Relaxed structures from a DFT study of the reaction SiH2Cl* → SiH2* + Cl* (decomposition of an adsorbed fragment; the group's Cl moves to a surface Ge atom that is three or more bonds from its site, and its Si atom bonds to a surface Ge atom that is two bonds from its site) at the two atoms of one dimer (Ge-SiH2Cl and Ge-Cl) on otherwise clean Ge(001)-2×1, strained by −1.5% in its plane

They can include metastable forms and reference structures, such as a clean host or a free molecule. Learned potentials proposed many of the starting structures, and made any amorphous part.

A slab (Cl2Ge112H34Si), relaxed in r2SCAN+rVV10 with the first 64 atoms held:
149
Lattice="15.761 0 0 0 15.761 0 0 0 25" pbc="T T F"
H 1.97 0.81 6
H 5.91 0.81 6
H 9.851 0.81 6
H 13.791 0.81 6
H 1.97 3.13 6
H 5.91 3.13 6
H 9.851 3.13 6
H 13.791 3.13 6
H 1.97 4.751 6
H 5.91 4.751 6
H 9.851 4.751 6
H 13.791 4.751 6
H 1.97 7.07 6
H 5.91 7.07 6
H 9.851 7.07 6
H 13.791 7.07 6
H 1.97 8.691 6
H 5.91 8.691 6
H 9.851 8.691 6
H 13.791 8.691 6
H 1.97 11.01 6
H 5.91 11.01 6
H 9.851 11.01 6
H 13.791 11.01 6
H 1.97 12.631 6
H 5.91 12.631 6
H 9.851 12.631 6
H 13.791 12.631 6
H 1.97 14.951 6
H 5.91 14.951 6
H 9.851 14.951 6
H 13.791 14.951 6
Ge 1.97 1.97 7.013
Ge 5.91 1.97 7.013
Ge 9.851 1.97 7.013
Ge 13.791 1.97 7.013
Ge 1.97 5.91 7.013
Ge 5.91 5.91 7.013
Ge 9.851 5.91 7.013
Ge 13.791 5.91 7.013
Ge 1.97 9.851 7.013
Ge 5.91 9.851 7.013
Ge 9.851 9.851 7.013
Ge 13.791 9.851 7.013
Ge 1.97 13.791 7.013
Ge 5.91 13.791 7.013
Ge 9.851 13.791 7.013
Ge 13.791 13.791 7.013
Ge 0 1.97 8.442
Ge 3.94 1.97 8.442
Ge 7.88 1.97 8.442
Ge 11.821 1.97 8.442
Ge 0 5.91 8.442
Ge 3.94 5.91 8.442
Ge 7.88 5.91 8.442
Ge 11.821 5.91 8.442
Ge 0 9.851 8.442
Ge 3.94 9.851 8.442
Ge 7.88 9.851 8.442
Ge 11.821 9.851 8.442
Ge 0 13.791 8.442
Ge 3.94 13.791 8.442
Ge 7.88 13.791 8.442
Ge 11.821 13.791 8.442
Ge 4.001 0 9.868
Ge 7.87 0 9.869
Ge 11.881 -0.001 9.871
Ge 15.746 0 9.868
Ge 3.959 3.941 9.867
Ge 7.822 3.94 9.871
Ge 11.831 3.939 9.864
Ge 15.705 3.939 9.865
Ge 4.002 7.879 9.872
Ge 7.857 7.88 9.864
Ge 11.868 7.88 9.865
Ge 15.75 7.881 9.866
Ge 3.957 11.821 9.865
Ge 7.822 11.823 9.868
Ge 11.838 11.824 9.86
Ge 15.708 11.823 9.866
Ge 1.997 -0.001 11.209
Ge 9.882 0 11.219
Ge 1.945 3.94 11.207
Ge 9.827 3.946 11.215
Ge 1.998 7.882 11.214
Ge 9.866 7.877 11.206
Ge 1.948 11.819 11.21
Ge 9.832 11.822 11.201
Ge 5.94 0 11.383
Ge 13.819 0 11.387
Ge 5.883 3.947 11.389
Ge 13.762 3.932 11.37
Ge 5.938 7.877 11.393
Ge 13.811 7.881 11.367
Ge 5.881 11.816 11.383
Ge 13.765 11.832 11.37
Ge 1.966 1.971 12.614
Ge 9.848 1.974 12.623
Ge 1.965 5.908 12.616
Ge 9.802 5.912 12.611
Ge 1.97 9.853 12.622
Ge 9.816 9.856 12.584
Ge 1.97 13.789 12.615
Ge 9.846 13.784 12.621
Ge 13.811 5.907 12.829
Ge 13.816 9.857 12.827
Ge 5.904 1.971 12.854
Ge 13.79 1.972 12.858
Ge 5.919 5.906 12.877
Ge 5.917 9.854 12.861
Ge 5.904 13.789 12.854
Ge 13.792 13.789 12.861
Ge 11.741 9.856 14.136
Ge 3.857 1.835 14.215
Ge 11.746 1.825 14.225
Ge 0.076 2.102 14.215
Ge 7.95 2.101 14.217
Ge 0.074 5.771 14.219
Ge 7.976 5.81 14.236
Ge 11.743 5.908 14.15
Ge 3.856 6.044 14.216
Ge 3.868 9.713 14.219
Ge 0.078 9.985 14.223
Ge 7.985 9.951 14.189
Ge 0.08 13.652 14.217
Ge 7.948 13.657 14.219
Ge 3.859 13.921 14.216
Ge 11.743 13.94 14.225
Ge 8.857 -0.001 15.016
Ge 2.956 3.94 15.025
Ge 0.971 7.877 15.02
Ge 2.961 11.814 15.022
Ge 0.98 15.758 15.016
Ge 10.773 3.882 15.052
Ge 10.774 11.879 15.051
Ge 8.486 7.895 15.418
Ge 10.981 7.888 15.37
Ge 8.396 11.799 15.85
Ge 3.359 -0.001 15.857
Ge 11.236 0.002 15.865
Ge 0.568 3.935 15.863
Ge 8.399 3.941 15.877
Ge 3.348 7.877 15.861
Ge 0.577 11.82 15.866
Cl 11.813 7.916 17.399
Si 7.842 8.134 17.691
H 6.386 8.421 17.766
H 8.598 9.236 18.328
Cl 8.206 6.403 18.748

A slab (Cl2Ge112H34Si), relaxed in r2SCAN+rVV10 with the first 64 atoms held:
149
Lattice="15.761 0 0 0 15.761 0 0 0 25" pbc="T T F"
H 1.97 0.81 6
H 5.91 0.81 6
H 9.851 0.81 6
H 13.791 0.81 6
H 1.97 3.13 6
H 5.91 3.13 6
H 9.851 3.13 6
H 13.791 3.13 6
H 1.97 4.751 6
H 5.91 4.751 6
H 9.851 4.751 6
H 13.791 4.751 6
H 1.97 7.07 6
H 5.91 7.07 6
H 9.851 7.07 6
H 13.791 7.07 6
H 1.97 8.691 6
H 5.91 8.691 6
H 9.851 8.691 6
H 13.791 8.691 6
H 1.97 11.01 6
H 5.91 11.01 6
H 9.851 11.01 6
H 13.791 11.01 6
H 1.97 12.631 6
H 5.91 12.631 6
H 9.851 12.631 6
H 13.791 12.631 6
H 1.97 14.951 6
H 5.91 14.951 6
H 9.851 14.951 6
H 13.791 14.951 6
Ge 1.97 1.97 7.013
Ge 5.91 1.97 7.013
Ge 9.851 1.97 7.013
Ge 13.791 1.97 7.013
Ge 1.97 5.91 7.013
Ge 5.91 5.91 7.013
Ge 9.851 5.91 7.013
Ge 13.791 5.91 7.013
Ge 1.97 9.851 7.013
Ge 5.91 9.851 7.013
Ge 9.851 9.851 7.013
Ge 13.791 9.851 7.013
Ge 1.97 13.791 7.013
Ge 5.91 13.791 7.013
Ge 9.851 13.791 7.013
Ge 13.791 13.791 7.013
Ge 0 1.97 8.442
Ge 3.94 1.97 8.442
Ge 7.881 1.97 8.442
Ge 11.821 1.97 8.442
Ge 0 5.91 8.442
Ge 3.94 5.91 8.442
Ge 7.881 5.91 8.442
Ge 11.821 5.91 8.442
Ge 0 9.851 8.442
Ge 3.94 9.851 8.442
Ge 7.881 9.851 8.442
Ge 11.821 9.851 8.442
Ge 0 13.791 8.442
Ge 3.94 13.791 8.442
Ge 7.881 13.791 8.442
Ge 11.821 13.791 8.442
Ge 3.956 -0.001 9.869
Ge 7.823 0 9.874
Ge 15.696 0 9.87
Ge 3.995 3.939 9.866
Ge 7.867 3.938 9.861
Ge 11.877 3.94 9.872
Ge 15.742 3.94 9.866
Ge 3.951 7.879 9.863
Ge 7.838 7.881 9.867
Ge 11.848 7.877 9.86
Ge 15.7 7.88 9.871
Ge 3.995 11.824 9.863
Ge 7.869 11.825 9.859
Ge 11.886 11.825 9.865
Ge 15.746 11.822 9.865
Ge 11.827 15.759 9.873
Ge 1.941 0 11.207
Ge 1.993 3.941 11.207
Ge 9.868 3.942 11.211
Ge 1.944 7.88 11.212
Ge 9.845 7.871 11.203
Ge 1.996 11.821 11.208
Ge 9.878 11.828 11.195
Ge 9.818 15.753 11.233
Ge 13.756 0 11.386
Ge 5.939 3.931 11.371
Ge 13.818 3.943 11.386
Ge 5.889 7.881 11.365
Ge 13.763 7.879 11.39
Ge 5.937 11.835 11.365
Ge 13.824 11.82 11.383
Ge 5.884 15.759 11.389
Ge 1.971 1.971 12.612
Ge 9.854 1.976 12.627
Ge 1.97 5.908 12.618
Ge 9.886 5.905 12.61
Ge 1.978 9.852 12.618
Ge 9.917 9.857 12.566
Ge 1.971 13.791 12.615
Ge 9.849 13.773 12.641
Ge 5.887 5.908 12.83
Ge 5.887 9.86 12.817
Ge 5.911 1.972 12.86
Ge 13.789 1.972 12.859
Ge 13.781 5.906 12.867
Ge 13.79 9.856 12.861
Ge 5.915 13.787 12.865
Ge 13.787 13.79 12.856
Ge 7.985 9.837 14.073
Ge 0.08 1.837 14.214
Ge 7.957 1.828 14.228
Ge 3.862 2.104 14.214
Ge 11.745 2.107 14.23
Ge 3.862 5.778 14.219
Ge 11.723 5.784 14.216
Ge 7.951 5.926 14.16
Ge 0.076 6.046 14.217
Ge 0.082 9.714 14.212
Ge 3.87 9.99 14.222
Ge 11.732 9.993 14.199
Ge 11.75 13.644 14.233
Ge 3.862 13.656 14.217
Ge 0.077 13.925 14.212
Ge 7.955 13.916 14.249
Ge 2.959 0 15.016
Ge 0.982 3.943 15.018
Ge 2.964 7.884 15.018
Ge 0.976 11.819 15.019
Ge 10.843 15.755 15.018
Ge 8.915 3.891 15.065
Ge 8.907 11.838 15.088
Ge 11.149 7.895 15.32
Ge 8.65 7.908 15.401
Ge 0.58 -0.001 15.855
Ge 8.466 0 15.865
Ge 3.366 3.938 15.858
Ge 11.293 3.953 15.887
Ge 0.583 7.882 15.862
Ge 3.362 11.826 15.863
Ge 11.307 11.8 15.894
Cl 11.775 7.907 17.427
H 6.228 8.088 17.501
Si 7.697 8.297 17.535
Cl 8.007 10.303 17.975
H 8.296 7.511 18.635

A slab (Cl2Ge112H34Si), relaxed in r2SCAN+rVV10 with the first 64 atoms held:
149
Lattice="15.761 0 0 0 15.761 0 0 0 25" pbc="T T F"
H 1.97 0.81 6
H 5.91 0.81 6
H 9.851 0.81 6
H 13.791 0.81 6
H 1.97 3.13 6
H 5.91 3.13 6
H 9.851 3.13 6
H 13.791 3.13 6
H 1.97 4.751 6
H 5.91 4.751 6
H 9.851 4.751 6
H 13.791 4.751 6
H 1.97 7.07 6
H 5.91 7.07 6
H 9.851 7.07 6
H 13.791 7.07 6
H 1.97 8.691 6
H 5.91 8.691 6
H 9.851 8.691 6
H 13.791 8.691 6
H 1.97 11.01 6
H 5.91 11.01 6
H 9.851 11.01 6
H 13.791 11.01 6
H 1.97 12.631 6
H 5.91 12.631 6
H 9.851 12.631 6
H 13.791 12.631 6
H 1.97 14.951 6
H 5.91 14.951 6
H 9.851 14.951 6
H 13.791 14.951 6
Ge 1.97 1.97 7.013
Ge 5.91 1.97 7.013
Ge 9.851 1.97 7.013
Ge 13.791 1.97 7.013
Ge 1.97 5.91 7.013
Ge 5.91 5.91 7.013
Ge 9.851 5.91 7.013
Ge 13.791 5.91 7.013
Ge 1.97 9.851 7.013
Ge 5.91 9.851 7.013
Ge 9.851 9.851 7.013
Ge 13.791 9.851 7.013
Ge 1.97 13.791 7.013
Ge 5.91 13.791 7.013
Ge 9.851 13.791 7.013
Ge 13.791 13.791 7.013
Ge 0 1.97 8.442
Ge 3.94 1.97 8.442
Ge 7.881 1.97 8.442
Ge 11.821 1.97 8.442
Ge 0 5.91 8.442
Ge 3.94 5.91 8.442
Ge 7.881 5.91 8.442
Ge 11.821 5.91 8.442
Ge 0 9.851 8.442
Ge 3.94 9.851 8.442
Ge 7.881 9.851 8.442
Ge 11.821 9.851 8.442
Ge 0 13.791 8.442
Ge 3.94 13.791 8.442
Ge 7.881 13.791 8.442
Ge 11.821 13.791 8.442
Ge 3.955 0 9.868
Ge 7.822 0 9.872
Ge 11.832 0 9.87
Ge 15.699 0 9.87
Ge 3.995 3.938 9.866
Ge 7.866 3.938 9.86
Ge 11.882 3.938 9.869
Ge 15.745 3.939 9.864
Ge 3.95 7.88 9.865
Ge 7.834 7.881 9.867
Ge 11.843 7.88 9.864
Ge 15.699 7.881 9.87
Ge 3.995 11.822 9.866
Ge 7.867 11.824 9.861
Ge 11.882 11.822 9.869
Ge 15.746 11.822 9.864
Ge 1.943 -0.001 11.21
Ge 9.822 0 11.222
Ge 1.993 3.941 11.209
Ge 9.873 3.94 11.202
Ge 1.942 7.88 11.212
Ge 9.837 7.879 11.21
Ge 1.994 11.821 11.209
Ge 9.873 11.822 11.203
Ge 5.883 0 11.387
Ge 13.76 0 11.385
Ge 5.938 3.931 11.37
Ge 13.823 3.942 11.384
Ge 5.888 7.88 11.367
Ge 13.763 7.88 11.391
Ge 5.938 11.829 11.37
Ge 13.824 11.818 11.384
Ge 1.973 1.97 12.615
Ge 9.857 1.978 12.621
Ge 1.973 5.908 12.618
Ge 9.894 5.9 12.597
Ge 1.973 9.853 12.616
Ge 9.894 9.859 12.595
Ge 1.973 13.79 12.618
Ge 9.858 13.783 12.624
Ge 5.887 5.906 12.829
Ge 5.887 9.855 12.831
Ge 5.911 1.973 12.86
Ge 13.795 1.972 12.857
Ge 13.791 5.905 12.864
Ge 13.792 9.856 12.865
Ge 5.911 13.788 12.858
Ge 13.796 13.789 12.856
Ge 7.961 5.926 14.139
Ge 7.962 9.835 14.138
Ge 0.083 1.837 14.217
Ge 7.961 1.83 14.222
Ge 3.863 2.109 14.218
Ge 11.75 2.109 14.223
Ge 3.862 5.778 14.216
Ge 11.732 5.776 14.204
Ge 0.081 6.049 14.221
Ge 0.083 9.71 14.22
Ge 3.86 9.986 14.215
Ge 11.731 9.986 14.203
Ge 3.865 13.655 14.22
Ge 11.753 13.655 14.224
Ge 0.081 13.922 14.218
Ge 7.959 13.931 14.224
Ge 2.963 0.001 15.017
Ge 10.845 0.001 15.016
Ge 0.986 3.944 15.019
Ge 2.97 7.882 15.027
Ge 0.984 11.816 15.02
Ge 8.919 3.895 15.057
Ge 8.92 11.866 15.056
Ge 11.16 7.881 15.317
Ge 8.665 7.88 15.416
Ge 0.584 0 15.858
Ge 8.466 0 15.859
Ge 3.369 3.945 15.863
Ge 11.3 3.953 15.88
Ge 0.583 7.88 15.876
Ge 3.368 11.818 15.864
Ge 11.301 11.81 15.879
Cl 5.658 7.866 17.383
Cl 11.804 7.881 17.423
Si 7.727 7.867 17.586
H 8.088 6.642 18.336
H 8.086 9.078 18.358

A slab (Cl2Ge112H34Si), relaxed in r2SCAN+rVV10 with the first 64 atoms held:
149
Lattice="15.761 0 0 0 15.761 0 0 0 25" pbc="T T F"
H 1.97 0.81 6
H 5.91 0.81 6
H 9.851 0.81 6
H 13.791 0.81 6
H 1.97 3.13 6
H 5.91 3.13 6
H 9.851 3.13 6
H 13.791 3.13 6
H 1.97 4.751 6
H 5.91 4.751 6
H 9.851 4.751 6
H 13.791 4.751 6
H 1.97 7.07 6
H 5.91 7.07 6
H 9.851 7.07 6
H 13.791 7.07 6
H 1.97 8.691 6
H 5.91 8.691 6
H 9.851 8.691 6
H 13.791 8.691 6
H 1.97 11.01 6
H 5.91 11.01 6
H 9.851 11.01 6
H 13.791 11.01 6
H 1.97 12.631 6
H 5.91 12.631 6
H 9.851 12.631 6
H 13.791 12.631 6
H 1.97 14.951 6
H 5.91 14.951 6
H 9.851 14.951 6
H 13.791 14.951 6
Ge 1.97 1.97 7.013
Ge 5.91 1.97 7.013
Ge 9.851 1.97 7.013
Ge 13.791 1.97 7.013
Ge 1.97 5.91 7.013
Ge 5.91 5.91 7.013
Ge 9.851 5.91 7.013
Ge 13.791 5.91 7.013
Ge 1.97 9.851 7.013
Ge 5.91 9.851 7.013
Ge 9.851 9.851 7.013
Ge 13.791 9.851 7.013
Ge 1.97 13.791 7.013
Ge 5.91 13.791 7.013
Ge 9.851 13.791 7.013
Ge 13.791 13.791 7.013
Ge 0 1.97 8.442
Ge 3.94 1.97 8.442
Ge 7.881 1.97 8.442
Ge 11.821 1.97 8.442
Ge 0 5.91 8.442
Ge 3.94 5.91 8.442
Ge 7.881 5.91 8.442
Ge 11.821 5.91 8.442
Ge 0 9.851 8.442
Ge 3.94 9.851 8.442
Ge 7.881 9.851 8.442
Ge 11.821 9.851 8.442
Ge 0 13.791 8.442
Ge 3.94 13.791 8.442
Ge 7.881 13.791 8.442
Ge 11.821 13.791 8.442
Ge 3.972 0 9.872
Ge 7.85 0.001 9.876
Ge 11.86 0.001 9.863
Ge 15.717 0 9.864
Ge 3.983 3.94 9.861
Ge 7.842 3.938 9.86
Ge 11.857 3.936 9.868
Ge 15.737 3.939 9.87
Ge 3.973 7.881 9.874
Ge 7.836 7.882 9.871
Ge 11.847 7.882 9.858
Ge 15.72 7.881 9.861
Ge 3.985 11.82 9.863
Ge 7.844 11.822 9.862
Ge 11.853 11.822 9.871
Ge 15.735 11.823 9.871
Ge 1.956 0 11.209
Ge 9.866 0.001 11.218
Ge 1.986 3.943 11.213
Ge 9.845 3.939 11.201
Ge 1.956 7.88 11.211
Ge 9.85 7.886 11.205
Ge 1.986 11.82 11.213
Ge 9.843 11.814 11.211
Ge 5.908 0.001 11.39
Ge 13.786 0 11.38
Ge 5.911 3.944 11.372
Ge 13.797 3.93 11.378
Ge 5.904 7.883 11.399
Ge 13.779 7.882 11.362
Ge 5.914 11.815 11.377
Ge 13.795 11.83 11.38
Ge 1.968 1.97 12.616
Ge 9.844 1.977 12.622
Ge 1.968 5.914 12.622
Ge 9.813 5.907 12.583
Ge 1.966 9.848 12.62
Ge 9.803 9.852 12.611
Ge 1.968 13.791 12.618
Ge 9.849 13.785 12.617
Ge 13.817 5.91 12.829
Ge 13.813 9.852 12.834
Ge 5.906 13.787 12.85
Ge 5.903 1.976 12.851
Ge 13.79 1.969 12.861
Ge 5.915 5.902 12.86
Ge 5.918 9.859 12.87
Ge 13.788 13.792 12.862
Ge 11.739 5.91 14.133
Ge 0.078 1.831 14.218
Ge 11.74 1.821 14.224
Ge 3.859 2.109 14.216
Ge 7.945 2.104 14.218
Ge 3.865 5.779 14.216
Ge 7.982 5.807 14.187
Ge 0.078 6.047 14.226
Ge 0.079 9.711 14.226
Ge 11.74 9.853 14.152
Ge 3.861 9.986 14.216
Ge 7.971 9.956 14.229
Ge 3.862 13.655 14.216
Ge 7.952 13.655 14.209
Ge 0.076 13.927 14.218
Ge 11.738 13.938 14.224
Ge 2.964 0.001 15.019
Ge 8.85 -0.001 15.014
Ge 0.977 3.937 15.022
Ge 10.775 3.885 15.049
Ge 2.962 7.882 15.025
Ge 0.975 11.821 15.023
Ge 10.767 11.88 15.06
Ge 8.478 7.869 15.412
Ge 10.973 7.874 15.369
Ge 8.395 3.962 15.849
Ge 11.23 0 15.865
Ge 3.358 3.945 15.859
Ge 0.575 7.879 15.876
Ge 3.357 11.82 15.86
Ge 8.39 11.82 15.873
Ge 0.583 15.759 15.862
Cl 11.798 7.833 17.399
Si 7.837 7.654 17.688
H 6.374 7.416 17.767
H 8.555 6.528 18.329
Cl 8.255 9.371 18.746

A slab (Cl2Ge112H34Si), relaxed in r2SCAN+rVV10 with the first 64 atoms held:
149
Lattice="15.761 0 0 0 15.761 0 0 0 25" pbc="T T F"
H 1.97 0.81 6
H 5.91 0.81 6
H 9.851 0.81 6
H 13.791 0.81 6
H 1.97 3.13 6
H 5.91 3.13 6
H 9.851 3.13 6
H 13.791 3.13 6
H 1.97 4.751 6
H 5.91 4.751 6
H 9.851 4.751 6
H 13.791 4.751 6
H 1.97 7.07 6
H 5.91 7.07 6
H 9.851 7.07 6
H 13.791 7.07 6
H 1.97 8.691 6
H 5.91 8.691 6
H 9.851 8.691 6
H 13.791 8.691 6
H 1.97 11.01 6
H 5.91 11.01 6
H 9.851 11.01 6
H 13.791 11.01 6
H 1.97 12.631 6
H 5.91 12.631 6
H 9.851 12.631 6
H 13.791 12.631 6
H 1.97 14.951 6
H 5.91 14.951 6
H 9.851 14.951 6
H 13.791 14.951 6
Ge 1.97 1.97 7.013
Ge 5.91 1.97 7.013
Ge 9.851 1.97 7.013
Ge 13.791 1.97 7.013
Ge 1.97 5.91 7.013
Ge 5.91 5.91 7.013
Ge 9.851 5.91 7.013
Ge 13.791 5.91 7.013
Ge 1.97 9.851 7.013
Ge 5.91 9.851 7.013
Ge 9.851 9.851 7.013
Ge 13.791 9.851 7.013
Ge 1.97 13.791 7.013
Ge 5.91 13.791 7.013
Ge 9.851 13.791 7.013
Ge 13.791 13.791 7.013
Ge 0 1.97 8.442
Ge 3.94 1.97 8.442
Ge 7.881 1.97 8.442
Ge 11.821 1.97 8.442
Ge 0 5.91 8.442
Ge 3.94 5.91 8.442
Ge 7.881 5.91 8.442
Ge 11.821 5.91 8.442
Ge 0 9.851 8.442
Ge 3.94 9.851 8.442
Ge 7.881 9.851 8.442
Ge 11.821 9.851 8.442
Ge 0 13.791 8.442
Ge 3.94 13.791 8.442
Ge 7.881 13.791 8.442
Ge 11.821 13.791 8.442
Ge 3.972 0 9.873
Ge 7.848 0 9.877
Ge 11.859 0 9.865
Ge 15.718 0 9.864
Ge 3.982 3.94 9.862
Ge 7.843 3.939 9.861
Ge 11.857 3.937 9.87
Ge 15.736 3.939 9.871
Ge 3.971 7.88 9.873
Ge 7.836 7.881 9.87
Ge 11.849 7.88 9.858
Ge 15.721 7.88 9.861
Ge 3.981 11.821 9.861
Ge 7.843 11.823 9.861
Ge 11.858 11.824 9.869
Ge 15.735 11.824 9.87
Ge 1.957 0.001 11.21
Ge 9.864 -0.001 11.222
Ge 1.985 3.945 11.214
Ge 9.846 3.941 11.205
Ge 1.956 7.882 11.211
Ge 9.851 7.88 11.203
Ge 1.984 11.822 11.212
Ge 9.847 11.819 11.203
Ge 5.908 -0.001 11.392
Ge 13.787 0 11.381
Ge 5.911 3.943 11.372
Ge 13.797 3.933 11.382
Ge 5.903 7.88 11.395
Ge 13.781 7.881 11.363
Ge 5.911 11.817 11.371
Ge 13.796 11.828 11.382
Ge 1.969 1.971 12.616
Ge 9.844 1.977 12.623
Ge 1.972 5.915 12.622
Ge 9.811 5.906 12.595
Ge 1.971 9.852 12.617
Ge 9.815 9.854 12.591
Ge 1.968 13.793 12.619
Ge 9.843 13.782 12.623
Ge 13.82 5.912 12.837
Ge 13.821 9.849 12.838
Ge 5.902 1.976 12.852
Ge 13.792 1.97 12.863
Ge 5.913 5.9 12.859
Ge 5.912 9.859 12.857
Ge 5.902 13.784 12.852
Ge 13.791 13.792 12.863
Ge 11.74 5.911 14.146
Ge 11.74 9.853 14.147
Ge 0.08 1.832 14.22
Ge 11.741 1.823 14.224
Ge 3.858 2.107 14.218
Ge 7.945 2.105 14.218
Ge 3.866 5.776 14.213
Ge 7.973 5.799 14.196
Ge 0.086 6.051 14.231
Ge 0.088 9.708 14.228
Ge 3.861 9.983 14.207
Ge 7.975 9.953 14.186
Ge 3.861 13.648 14.22
Ge 7.945 13.651 14.22
Ge 0.079 13.924 14.221
Ge 11.739 13.941 14.224
Ge 0.981 3.939 15.021
Ge 2.982 7.879 15.036
Ge 0.984 11.819 15.023
Ge 2.965 15.758 15.019
Ge 8.848 15.759 15.02
Ge 10.77 3.884 15.054
Ge 10.77 11.881 15.054
Ge 8.471 7.88 15.382
Ge 10.962 7.881 15.371
Ge 11.23 0.002 15.865
Ge 3.36 3.946 15.859
Ge 8.391 3.957 15.86
Ge 0.586 7.88 15.888
Ge 3.365 11.809 15.862
Ge 8.39 11.791 15.855
Ge 0.584 15.759 15.863
Cl 11.737 7.878 17.427
Cl 5.594 8.208 17.44
Si 7.659 7.996 17.602
H 8.155 9.189 18.324
H 7.91 6.771 18.393

A slab (Cl2Ge112H34Si), relaxed in r2SCAN+rVV10 with the first 64 atoms held:
149
Lattice="15.761 0 0 0 15.761 0 0 0 25" pbc="T T F"
H 1.97 0.81 6
H 5.91 0.81 6
H 9.851 0.81 6
H 13.791 0.81 6
H 1.97 3.13 6
H 5.91 3.13 6
H 9.851 3.13 6
H 13.791 3.13 6
H 1.97 4.751 6
H 5.91 4.751 6
H 9.851 4.751 6
H 13.791 4.751 6
H 1.97 7.07 6
H 5.91 7.07 6
H 9.851 7.07 6
H 13.791 7.07 6
H 1.97 8.691 6
H 5.91 8.691 6
H 9.851 8.691 6
H 13.791 8.691 6
H 1.97 11.01 6
H 5.91 11.01 6
H 9.851 11.01 6
H 13.791 11.01 6
H 1.97 12.631 6
H 5.91 12.631 6
H 9.851 12.631 6
H 13.791 12.631 6
H 1.97 14.951 6
H 5.91 14.951 6
H 9.851 14.951 6
H 13.791 14.951 6
Ge 1.97 1.97 7.013
Ge 5.91 1.97 7.013
Ge 9.851 1.97 7.013
Ge 13.791 1.97 7.013
Ge 1.97 5.91 7.013
Ge 5.91 5.91 7.013
Ge 9.851 5.91 7.013
Ge 13.791 5.91 7.013
Ge 1.97 9.851 7.013
Ge 5.91 9.851 7.013
Ge 9.851 9.851 7.013
Ge 13.791 9.851 7.013
Ge 1.97 13.791 7.013
Ge 5.91 13.791 7.013
Ge 9.851 13.791 7.013
Ge 13.791 13.791 7.013
Ge 0 1.97 8.442
Ge 3.94 1.97 8.442
Ge 7.881 1.97 8.442
Ge 11.821 1.97 8.442
Ge 0 5.91 8.442
Ge 3.94 5.91 8.442
Ge 7.881 5.91 8.442
Ge 11.821 5.91 8.442
Ge 0 9.851 8.442
Ge 3.94 9.851 8.442
Ge 7.881 9.851 8.442
Ge 11.821 9.851 8.442
Ge 0 13.791 8.442
Ge 3.94 13.791 8.442
Ge 7.881 13.791 8.442
Ge 11.821 13.791 8.442
Ge 3.972 -0.001 9.872
Ge 7.85 0 9.877
Ge 11.861 -0.001 9.863
Ge 15.718 0 9.864
Ge 3.984 3.941 9.863
Ge 7.844 3.939 9.863
Ge 11.854 3.938 9.871
Ge 15.735 3.939 9.871
Ge 3.973 7.879 9.874
Ge 7.837 7.88 9.871
Ge 11.847 7.879 9.858
Ge 15.72 7.88 9.861
Ge 3.984 11.821 9.861
Ge 7.843 11.823 9.86
Ge 11.858 11.824 9.868
Ge 15.736 11.823 9.87
Ge 1.957 0.001 11.209
Ge 9.867 -0.001 11.218
Ge 1.987 3.944 11.213
Ge 9.843 3.946 11.212
Ge 1.956 7.881 11.21
Ge 9.85 7.877 11.206
Ge 1.987 11.821 11.213
Ge 9.846 11.82 11.201
Ge 5.908 0 11.389
Ge 13.786 0.001 11.38
Ge 5.914 3.946 11.376
Ge 13.795 3.932 11.38
Ge 5.905 7.879 11.399
Ge 13.778 7.88 11.362
Ge 5.913 11.816 11.372
Ge 13.796 11.831 11.379
Ge 1.969 1.971 12.616
Ge 9.849 1.975 12.62
Ge 1.967 5.915 12.622
Ge 9.804 5.91 12.609
Ge 1.968 9.849 12.619
Ge 9.813 9.855 12.586
Ge 1.968 13.793 12.618
Ge 9.844 13.782 12.621
Ge 5.904 1.974 12.85
Ge 13.812 5.91 12.835
Ge 13.816 9.852 12.831
Ge 13.79 1.97 12.862
Ge 5.919 5.903 12.869
Ge 5.917 9.859 12.86
Ge 5.904 13.785 12.85
Ge 13.789 13.793 12.862
Ge 11.738 9.852 14.138
Ge 0.078 1.832 14.218
Ge 11.742 1.823 14.226
Ge 3.86 2.107 14.216
Ge 7.949 2.104 14.21
Ge 3.864 5.775 14.217
Ge 7.972 5.804 14.226
Ge 11.738 5.91 14.152
Ge 0.077 6.047 14.226
Ge 0.079 9.711 14.224
Ge 3.865 9.983 14.214
Ge 7.981 9.952 14.19
Ge 3.862 13.652 14.217
Ge 7.946 13.653 14.216
Ge 0.077 13.927 14.218
Ge 11.739 13.94 14.225
Ge 2.965 -0.001 15.018
Ge 8.848 0 15.014
Ge 0.977 3.938 15.021
Ge 2.963 7.879 15.022
Ge 0.977 11.82 15.021
Ge 10.769 3.882 15.059
Ge 10.772 11.878 15.052
Ge 8.475 7.888 15.413
Ge 10.969 7.887 15.372
Ge 0.584 -0.001 15.863
Ge 11.228 0.001 15.865
Ge 3.357 3.943 15.86
Ge 8.391 3.941 15.87
Ge 0.577 7.88 15.874
Ge 3.358 11.816 15.859
Ge 8.393 11.799 15.851
Cl 11.798 7.917 17.401
Si 7.819 8.101 17.685
H 6.354 8.336 17.751
H 8.532 9.227 18.328
Cl 8.23 6.386 18.747
